Simulation summary

Q: What does LDA on rescaled PBEsol geometries give for the [11̄0] step on the (110) surface of Rh (Fm3̄m, no. 225) (unreconstructed, one layer high) (remark: not checked against measurements; not converged with the slab's thickness or the k-mesh; not resolved from the numerical error)?
A: The inverse-square step repulsion constant A (A/w² contribution to the step energy per length at separation w) is 92 meV Å.

Q: What does r2SCAN+rVV10 on rescaled PBEsol geometries give for the [11̄0] step on the (110) surface of MoSi₂ (C11b structure, unreconstructed, one layer high) (remark: not checked against measurements; not converged with the slab's thickness or the k-mesh; fitted to a few narrow terraces)?
A: The inverse-square step repulsion constant A (A/w² contribution to the step energy per length at separation w) is -847 meV Å.